Simulation summary

According to r2SCAN, Si on Mo's site paired with one Mo vacancy in molybdenum disilicide (MoSi2) (space group I4/mmm) (remark: this method missed its lab check on diffusion in compounds; a lower path may exist) has a migration barrier in the basal plane of 4.42 eV, a migration energy in the basal plane, referenced to the lowest-energy metastable state on the migration path of 4.06 eV and an Em along c of 6.59 eV.
According to r2SCAN, vacancy-mediated migration of W in IrAl (space group Pm-3m) (substitutional on the Ir site, paired with V_Ir) (remark: not checked against measurements; the ideal crystal is unstable in this method; a structure wasn't relaxed in its final electronic state; an upper bound; activation energies built on it missed their lab check) has an Em (3D) of 5.01 eV and an E_saddle,max (solute hops) − E_min (solute–vacancy pair) of 4.30 eV.
According to RPBE on r2SCAN geometries, migration of the Na interstitial in zirconium monocarbide (ZrC) (space group Fm-3m) (remark: not checked against measurements) has an Em (3D) of 1.56 eV and a highest saddle-point energy along the Na diffusion path relative to bulk Na of 9.08 eV.
According to RPBE on r2SCAN geometries, migration of the Pt interstitial in iridium monosilicide (IrSi) (space group Pnma) (lattice parameters b < a < c) (remark: not checked against measurements) has an Em along [010] of 1.64 eV, an Em (3D) of 2.33 eV, a highest saddle-point energy along the Pt diffusion path relative to bulk Pt of 3.21 eV, an energy of the true interstitial relative to the lowest-energy configuration, in which it occupies a host site of 0.55 eV and an Em for the direct interstitial mechanism, solute never residing on a host site of 1.39 eV.
According to r2SCAN, diffusion of the interstitial O along the coincidence interface of Si-terminated NiSi2(111) with Ta-terminated WC-type TaN(0001) (matched at 7:12 surface cells, rotated by 10.9°, TaN strained by -1% and -1%) (remark: this method missed its lab check; an idealized interface) has an activation energy for migration along [-101] of 1.83 eV, an activation energy for migration along [1-21] of 1.83 eV, an excess migration barrier over bulk for the easiest direction of 0.87 eV and a migration barrier in the easiest direction minus the bulk's, plus the segregation energy of -1.07 eV.
According to HSE06, Ag migration by the interstitial mechanism in α-quartz GeO2 (space group P3121) (path: the lowest for long-range travel along one line, charge +1) (remark: not checked against measurements) has an activation barrier for hopping of 0.08 eV, a migration volume ΔVm = ∂Em/∂P of 4.5 Å3, a strain derivative of the migration barrier for biaxial strain in the (001) plane (tensile positive) of -27 meV/%, a minimum strain derivative of the migration barrier over orientations, uniaxial stress along [100] (tensile strain positive) of -51 meV/% and a maximum strain derivative of the migration barrier over orientations, uniaxial stress along [100] (tensile strain positive) of 10 meV/%.
At the RPBE on r2SCAN geometries level, Y migration by the vacancy mechanism in CoSi2 (space group Fm-3m) (on Co's site, paired with a vacancy of Co) (remark: not checked against measurements; activation energies built on it missed their lab check) shows an Em (3D) of 2.49 eV and an E_saddle,max (solute hops) − E_min (solute–vacancy pair) of 2.59 eV.
At the optB86b-vdW on r2SCAN geometries level, vacancy-mediated migration of Ga in ditantalum nitride (Ta2N) (space group P-31m) (substitutional on the Ta site, paired with V_Ta) (remark: not checked against measurements; activation energies built on it missed their lab check) shows a migration barrier within the (001) plane of 3.77 eV, an upper bound on the 3D migration barrier of 3.89 eV and an E_saddle,max (solute hops) − E_min (solute–vacancy pair) of 3.30 eV.